Simulation summary

According to PET-OMAD-S (machine-learned potential), ordered InAs$_{0.5}$Sb$_{0.5}$ (P3m1, #156) (remark: without LO-TO splitting) has a highest-frequency Γ mode without LO–TO splitting of 198 cm-1.
According to PBEsol, CaLa$_{2}$Ga$_{3}$ (P4/mmm, #123) (remark: without LO-TO splitting) has a highest-frequency Γ mode without LO–TO splitting of 181 cm-1.
According to GFN1-xTB (tight binding), RhCu8 (I4/mmm) (remark: without LO-TO splitting) has a highest-frequency Γ mode without LO–TO splitting of 154 cm-1.
In experiments on unstrained Bi2Se3 (R-3m), the highest zone-centre phonon is 180 cm⁻¹ (bulk A1g(2) mode, cooled in He-flow cryostat, Raman scattering). According to PBEsol, Bi$_{2}$Se$_{3}$ (bismuth selenide) (P2$_{1}$/m, #11) ((100) plane strained biaxially by -4.5%) (remark: without LO-TO splitting) has a highest-frequency Γ mode without LO–TO splitting of 183 cm-1.
According to r2SCAN, KAuTe2 (P4/mbm) (on the lattice of KAuSe2) (remark: without LO-TO splitting) has a highest-frequency Γ mode without LO–TO splitting of 199 cm-1.
At the HSE06 level, cadmium germanium phosphide chalcopyrite (uniaxially strained by -1% along [001]) (remark: without LO-TO splitting) shows a highest-frequency Γ mode without LO–TO splitting of 396 cm-1.
According to r2SCAN, Ni$_{5}$Al$_{3}$ (Cmmm, #65) (remark: without LO-TO splitting) has a highest-frequency Γ mode without LO–TO splitting of 410 cm-1.
According to PBEsol, LaNiCuGa (R3m) (remark: without LO-TO splitting) has a highest-frequency Γ mode without LO–TO splitting of 237 cm-1.
According to PBEsol, Al2GaN3 (R3) (remark: without LO-TO splitting) has a highest-frequency Γ mode without LO–TO splitting of 704 cm-1.
According to PBEsol, C$_{3}$Si$_{7}$ (I$\bar{4}$m2, #119) (remark: without LO-TO splitting) has a highest-frequency Γ mode without LO–TO splitting of 800 cm-1.
At the PBEsol level, K2MgTe2 (Ibam) (on the lattice of K2CdTe2) (remark: without LO-TO splitting) shows a highest-frequency Γ mode without LO–TO splitting of 283 cm-1.
According to SevenNet-0 (machine-learned potential), GdZnAsO (R$\bar{3}$m, #166) (remark: without LO-TO splitting) has a highest-frequency Γ mode without LO–TO splitting of 401 cm-1.
According to r2SCAN, Ga3B4Sb7 (R3m) (remark: without LO-TO splitting) has a highest-frequency Γ mode without LO–TO splitting of 577 cm-1.
At the PBEsol level, Sc$_{2}$Hf$_{2}$O$_{7}$ (Fd$\bar{3}$m, #227) (remark: without LO-TO splitting) shows a highest-frequency Γ mode without LO–TO splitting of 809 cm-1.
At the HISS level, ordered In$_{0.5}$Ga$_{0.5}$As$_{0.5}$P$_{0.5}$ (P$\bar{4}$m2, #115) (uniaxially strained by +1.5% along [001], zero transverse strain) (remark: without LO-TO splitting) shows a highest-frequency Γ mode without LO–TO splitting of 363 cm-1.
At the SevenNet-l3i5+D3(BJ) (machine-learned potential) level, LaFClI (R3m, #160) (remark: without LO-TO splitting) shows a highest-frequency Γ mode without LO–TO splitting of 276 cm-1.